First-principles data

## CdPdSn2O6 (space group Cmmm, orthorhombic)
the Wannier-Mott model (on r2SCAN's masses and permittivity) results
remark: by the Wannier-Mott model
calculated binding energy of the exciton that the optical gap counts: 0.13 eV